| Crystal | System | Theory | Remark | a-axis length [Å] |
|---|---|---|---|---|
| rocksalt-structured GaN with 25% of its cation sites taken by Ca and 25% by Hf | stress-free, one quasi-random Ga24Ca12Hf12N48 cell | DFT-LDA | not checked against measurements | 4.494 |